Computed values

1. A15 Cr: vdW-DF3-opt2 DOS near EF (about ±0.4 eV) 0.829 states/eV per atom
2. ordered CoSn0.25Si1.75 [P-43m]: r2SCAN DOS near EF (about ±0.4 eV) 0.324 states/eV per atom, polycrystalline shear modulus in the Voigt-Reuss-Hill approximation 69.80 GPa, Young's modulus E in the Hill approximation 185.7 GPa, maximum zone-centre vibrational frequency of the computational cell 387.2 cm-1, E_mix (ref. CoSi2 and CoSn2, both Fm-3m) 93.20 meV/atom, Hill-averaged Poisson ratio 0.330